Simulation summary

compound	symmetry	case	functional	remark	computed energy gap [eV]
cubic Cu6In2N	Fm-3m	on the lattice of Ni6In2N	HSE06	-	0.00
monoclinic ordered Cd0.25Hg0.25Zn0.5S	Cm	-0.75% uniaxial strain along [010]	GW (G0W0 from HSE06)	-	2.32
monoclinic Cu3NCl2I	Pm	-	r2SCAN	-	0.00
K2NiF4-type rubidium tetrafluoromanganate(II)	-	-	rMS-RPBEl	not the ground state	2.53
tetragonal SrZnIn2Sn	I4mm	-	r²SCAN+rVV10	-	0.00
hexagonal Ca3AuAl3Ge2	P-62m	-	HISS+SOC	-	0.00
TaNbW2B2	Pm	-	r²SCAN+D3(BJ)-ATM	-	0.00
tetragonal K2Na2OSe	P4mm	+1.6% biaxial strain in the (100) plane	DD-r²SCANH	-	3.95
hexagonal MgRhSi	P-62m	-	optB88-vdW	-	0.00
RbAgH2I4	I222	-	HSE06	-	4.01
monoclinic silver metaborate	C2/m	-	r²SCANh	-	2.91
MoO2I2	C2/c	-	rVV10	-	0.00